DFT results

Calculations on a substitutional Os impurity at the Zn site (Os_Zn) in wurtzite zinc oxide (overall spin moment 2 μB when the defect charge is +2, 3 μB when it is +1, metastable arrangement when it is +2) with DD-r2SCAN (remark: a lower electronic state was found; the spin is unsure; from an extrapolated curve; such barriers missed their lab check, and real ones can be far lower) yield a height of the crossing point above the initial-state minimum in the configuration coordinate diagram, electron capture at q = +2 of 0.03 eV, a nonradiative electron capture barrier in the Marcus approximation, charge state +2 before capture of 0.02 eV, a classical hole-capture energy barrier from the crossing of the configuration-coordinate curves, initial charge +1 of 0.50 eV and a Marcus hole-capture barrier, q = +1 of 0.24 eV. With HSE06, we obtain for the Ca-Fe pair (Ca_Ga–Fe_Ga) in hexagonal gallium nitride (charge +1, spin 5/2, about Cs symmetry, nucleus: N with 3 Ga at 1.97 Å and 1 Ca at 2.31 Å, 5.3 Å from the atom with the most spin) (remark: the ground state is unsure) a smallest-magnitude principal value of the ¹⁴N hyperfine tensor of -1.74 MHz, a nitrogen-14 hyperfine interaction tensor eigenvalue with the middle absolute value of -1.75 MHz, a ¹⁴N hyperfine A-tensor eigenvalue with the largest absolute value of 19.4 MHz and a core-polarization correction to the ¹⁴N Fermi-contact hyperfine coupling of -7.17 MHz. With HSE06, we obtain for interstitial O (O_i) in triclinic Ge4 S3 Se1 (P-1, No. 2) (alloy with ordered site occupancies) (remark: a lower state may be missing; this method missed its lab check) an ε(0/−2) − E_v of 1.14 eV and an E_c − ε(0/−2) of 0.50 eV. With PBE0-D3(BJ)/SMD//B3LYP-D4, we obtain for OH⁻-induced splitting of Ge(OGeH3)2(OH)-OGeH3 (GeO2 model cluster) at its Ge–O bond under aqueous conditions (1 M etchant, 3 more waters treated explicitly, associative channel) (remark: this method missed its lab check) a maximum Gibbs energy rise from the reactants or any minimum to a later transition state at 25 °C of 45.6 kJ/mol and a base-10 logarithm of the per-bond Eyring rate in s⁻¹ at 25 °C and an etchant concentration of 1 mol L⁻¹ of 4.8. With HSE06 ΔSCF, we obtain for a Si atom (bonded to 1 H at 1.51 Å, 1 O at 1.67 Å and 2 Si at 2.34 to 2.37 Å; bonded to the added H; 0.5 Å into the Si from the interface) at an O vacancy with added 2 H (charge 0; at the interface) in a stack of HfO2/Si(001) stack (remark: atoms' shifts narrowly missed their lab check; one small model of the interface; the frozen core made Si's shifts 12% too large in test molecules) a Si 2p binding energy shift with respect to the same atom without the defect of -0.61 eV. Calculations on an O atom (bonded to 3 Ga at 1.86 to 1.87 Å; 2.9 Å from the defect's centre; 3.3 Å into the amorphous InGa3Zn2O8 from the interface) at an O vacancy with added F (charge +1; 1.1 Å into the amorphous InGa3Zn2O8 from the interface) in a stack of a-HfO2/a-InGa3Zn2O8 stack with HSE06 (remark: one small model of the interface; includes a wider rearrangement of the stack) yield an IAO atomic charge of oxygen in the electronic ground state of -0.77 e. With ωB97M-V//ωB97X-D3(BJ), we obtain for the gas-phase abstraction Ti(CH3CH(CH3)O)4 + CH3 → Ti(CH3CH(CH3)O)3(CH3C(CH3)O) + CH4 (remark: this method missed its lab check on activation energies) a ΔH‡(298 K) relative to separated reactants on the doublet surface of 26.8 kJ/mol. Calculations on the Bi-Si pair (Bi_Si–Si_i) in diamond cubic silicon (Fd-3m, No. 227) (charge 0, spin 1/2, about Cs symmetry, nucleus: Si with 4 Si at 2.33 to 2.41 Å, 3.22 Å from the atom with the most spin, mean of 2 alike) with r2SCAN on HSE06 geometries yield a Voronoi spin population of the atom of 0.017 electrons.